| Compound | Space group | System | Method | Result |
|---|---|---|---|---|
| CoPdZrSi2 | F222 | - | DFT (PBEsol) | isotropic aggregate V_S 3.505 km/s; Debye temperature from elastic constants 479.8 K |
| D024 TiPt3 | P63/mmc | point defect Mo_Ti (site 1 of 2), 1 out of 8 | MS-PBEl | DOS within ~0.4 eV of E_F 0.570 states/eV per atom |